Simulation summary

orthorhombic NbTa3 in Immm (at 8 GPa) was studied in DFT (PBEsol), where its volume equals 17.0 A^3/atom. Within r2SCAN meta-GGA, cubic TiCu2Ga in Fm-3m is found to have a volume of 13.2 A^3/atom.